a-InGaZnO4, O atom (bonded to 1 In, 1 Ga and 2 Zn; 3.03 Å from the defect) at an O vacancy (charge 0; the missing O was bonded to 1 In and 3 Zn; nearest metals Zn at 1.6 Å, Zn at 1.8 Å, In at 1.9 Å, Zn at 2.5 Å and Ga at 3.3 Å) by r2SCAN (remark: not checked against measurements; a learned potential made the glass; with the core hole its sign may differ) -> O 1s binding energy shift in the initial-state approximation, relative to the O mean in the pristine film 0.33 eV, initial-state O 1s core-level binding energy shift relative to the same atom in the defect-free structure 0.17 eV